| compound | symmetry | case | functional | remark | in-plane (⟂ c) effective diffusion activation energy at 300 °C, La vacancy mechanism, including formation and migration terms [eV] | in-plane (⟂ c) effective diffusion activation energy at 300 °C, divacancy mechanism, including formation and migration terms [eV] | effective activation energy for La interstitial-mediated diffusion in the basal plane at 300 °C (formation + migration) [eV] | effective activation energy for Si interstitial-mediated diffusion in the basal plane at 300 °C (formation + migration) [eV] |
|---|---|---|---|---|---|---|---|---|
| LaSi2 | I41/amd | 0.2 at.% excess La | PBEsol + dilute-defect thermodynamics | the same calculation in r2SCAN missed its lab check on diffusion in compounds; a lower path may exist | 6.39 | 4.90 | 5.81 | 3.94 |